{"formula": "Σ9 (771)/(-5-57)[1-10] asymmetric tilt grain boundary in diamond-cubic C", "xc": "hybrid DFT (HSE06)", "remark": "not checked against measurements; a lower structure may exist", "grain boundary energy [J/m²]": 2.982}
{"formula": "(301)[010] symmetrical tilt grain boundary in the β phase of tin", "xc": "DFT (r2SCAN)", "remark": "this method missed its lab check; r2SCAN puts another bulk phase lower; may depend on the cell's size; sensitive to the k-points", "grain boundary energy [J/m²]": 0.086, "excess volume per area [Å]": -0.20}
{"formula": "asymmetric 43.2° grain boundary (5 -8 4)/(-10 -2 1) (Σ35) in CsCl-type NiAl", "xc": "RPBE", "remark": "not checked against measurements; may depend on the cell's size", "grain boundary energy [J/m²]": 1.01}
{"formula": "Σ19 (116)[1-10] symmetric tilt grain boundary in CsCl-type RhAl", "xc": "DFT (r2SCAN)", "remark": "not checked against measurements", "grain boundary energy [J/m²]": 1.341, "excess volume per area [Å]": 0.39}